TiNbW2Ru4Co8 [I4mm] by SevenNet-l3i5 (machine-learned potential) => GH 55.45 GPa, Young's modulus (Voigt–Reuss–Hill average) 154.1 GPa, elastic stiffness constant C11 303.2 GPa, elastic stiffness constant C12 151.2 GPa, elastic stiffness constant C13 237.3 GPa, elastic stiffness constant C33 285.7 GPa
NbAuMg [P63/mmc] by PET-MAD-S 1.6 (machine-learned potential) => enthalpy of formation -0.12 eV per atom
Na2H4InO4F [P4/nmm] by LDA (remark: doubtful: it includes the strain energy of another functional's geometry) => enthalpy of formation -1.65 eV per atom
Sr2SnO4 [P42/ncm], uniaxial strain ε = +1% along [001] by PBEsol0 => photon energy at which the absorption coefficient reaches 10 μm⁻¹ 6.128 eV, reflectivity at 589 nm 8.393 %, RI at 589 nm 1.816, 589 nm extinction coefficient 0.000, RI at 193 nm 2.166, 193 nm extinction coefficient 0.207
B2 PdIn, +2.4% isotropic strain within the (110) plane by PBEsol (remark: doubtful: two programs disagree under PBEsol) => RI at 193 nm 1.344
RuCo3Ni3 [R3m], +2.25% isotropic strain within the (0001) plane by r²SCAN => lattice parameter a 2.584 Å, lattice constant c 42.28 Å, ρ 9.251 g/cc, avg. NN distance rNN 2.482 Å, shortest center-to-vertex distance in the Ni coordination polyhedron 2.462 Å, d_max from Ni to its first coordination shell 2.584 Å
ordered CdSn0.5Ge0.5P2 [Fmm2] by HSEsol => computed bandgap 0.63 eV
VIr4Si5 [P3m1] by HSE12s+SOC => computed bandgap 0.00 eV
TaNb5C3Te6 [Cm] by r²SCAN+D3(BJ) => ρ 8.009 g/cc, avg. NN distance rNN 2.478 Å, lattice parameter a 5.905 Å, lattice constant b 10.23 Å, lattice constant c 10.13 Å, angle β between the conventional lattice vectors a and c 101.2 deg
Ta2NiPt [Pmm2], P = 2 GPa by HSE06 => mean atomic volume 15.1 Å^3/atom
MoIr2Co [Cmcm] by PET-OMAD-S (machine-learned potential) => mean atomic volume 13.2 Å^3/atom
Ti6CdSn [Pmm2] by PBEsol => enthalpy of formation -0.17 eV per atom
C10H6Te2 [P-1], under biaxial strain of -3.6% in the (001) plane, other dimensions fixed by r²SCAN+D4+SOC => electron effective mass m* 1.60 m₀
YRu3Ni2 [P6/mmm] by PBEsol (remark: doubtful) => DOS near EF (about ±0.2 eV) 1.057 states/eV per atom
ordered LaAl0.5Ga0.5O3 [R-3] by HSE06 => photon energy at which the absorption coefficient reaches 10 μm⁻¹ 6.981 eV, reflectivity at 589 nm 11.16 %, RI at 589 nm 2.003, 589 nm extinction coefficient 0.000, RI at 193 nm 2.475, 193 nm extinction coefficient 0.029
Ca2IrBiO6 [R-3] by PBEsol => lowest optical-branch frequency at the BZ center (negative for an imaginary mode) 117.2 1/cm
2H delafossite AgAlO2, +2.25% shear deformation between [0001] and [11-20] by GLLB-SC => electron effective mass m* 0.53 m₀
NbSi5C6 [P-4m2] by PBEsol => mean atomic volume 11.0 Å^3/atom
Tl2MnSiTe4 [I-42m] by PBEsol => net magnetization 0.00 μB/atom
LiLaPd [P-62m] by PET-OMat-S (machine-learned potential) => elastic stiffness constant C44 22.89 GPa, isotropic Poisson ratio (VRH) 0.325, polycrystalline P-wave velocity 3.450 km/s, transverse wave speed cT in a polycrystalline solid 1.758 km/s, elastic Debye temperature θD 207.2 K
cubic CaSiO3 perovskite, P = 6 GPa by AM05 => electron effective mass m* 0.41 m₀
PbSn5Te6 [C2/m] by optB88-vdW (remark: doubtful: it includes the strain energy of another functional's geometry) => enthalpy of formation -0.34 eV per atom
Ta3Si [I-4] by r²SCAN => ρ 14.10 g/cc, avg. NN distance rNN 2.584 Å, lattice parameter a 10.26 Å, lattice constant c 5.116 Å, mean distance between the Ta site and its first-shell neighbors 2.911 Å; vs measured: Ta3Si (PTi3 type, P42/n): density 14.11 g/cm³
Sr2V3O8 [C2/m] by SCAN+rVV10 (remark: doubtful: it includes the strain energy of another functional's geometry) => enthalpy of formation -3.00 eV per atom